Simulation summary

| Formula | Symmetry | Case | Functional | Surface energy [J/m2] |
|---|---|---|---|---|
| Au<sub>2</sub>TiAl | Fm-3m, no. 225 | (1 1 0) surface | r2SCAN | 1.4 |
| Ag<sub>2</sub>CdSiTe<sub>2</sub>Se<sub>2</sub> | C2, no. 5 | (3 1 0) surface | r2SCAN+rVV10 | 0.4 |